DFT results

Pt₃Rh [Pm3̄m], at 4 GPa / DFT (r2SCAN) (remark: without LO-TO splitting) / highest-frequency Γ mode without LO–TO splitting: 212 1/cm
W₂Ti₂CuAl₃ [P4mm] / PET-MAD-S 1.6 (machine-learned potential) / bulk modulus B: 155 GPa
V₂Se [P4/nmm] / r2SCAN+D3(BJ) / D(E) averaged from about 0.2 eV below to about 0.2 eV above E_F: 0.780 states/eV per atom
Ag₂Al₂SSe₃ [C2] / DFT (r2SCAN) / softest optical mode frequency at q = 0 (negative if unstable): 26.16 1/cm / average electronic part of the relative permittivity: 5.898 / orientationally averaged refractive index in the long-wavelength limit: 2.429
MnZn₃O₄ [P4̄3m] / DFT-PBEsol / energy relative to the composition-weighted average of ZnO and MnO in their F4̄3m forms: -20.37 meV/atom / Hill-averaged Poisson ratio: 0.395 / isotropic aggregate V_P: 5.789 km s⁻¹ / isotropic aggregate V_S: 2.412 km s⁻¹ / elastic-constant Debye temperature T_D: 354.6 K
MgCd₃Te₃Se [R3m] / PET-OMAD-S (machine-learned potential) / elastic modulus C44: 10.21 GPa / Hill-averaged Poisson ratio: 0.362 / isotropic aggregate V_P: 3.268 km s⁻¹ / isotropic aggregate V_S: 1.520 km s⁻¹ / elastic-constant Debye temperature T_D: 159.9 K
Ti3ZrC2As2 [P3m1] / hybrid DFT (HSE06) (remark: doubtful: it includes the strain energy of another functional's geometry) / E_form: -1.0 eV per atom
Au₂AgSn [Pm] / hybrid DFT (HSE06) / calculated E_gap: 0.0 eV
Cd₂ScPd₂ [C2/m] / DFT-PBEsol / V/N: 17 Å³/atom
Sr3Ca3As4P2 [P-62m] / TM (remark: doubtful: the gap is so narrow that the bands may be inverted) / harmonic average of the effective mass of holes over crystal directions: 0.525 m_0
ordered In₀.₅Al₁.₅O₃ [Cm] / DFT-PBEsol / elastic-constant Debye temperature T_D: 617.4 K
AlBiO₃ [C2/m], +2% biaxial strain in the (001) plane / SevenNet-0 (machine-learned potential) / softest optical mode frequency at q = 0 (negative if unstable): 61.78 1/cm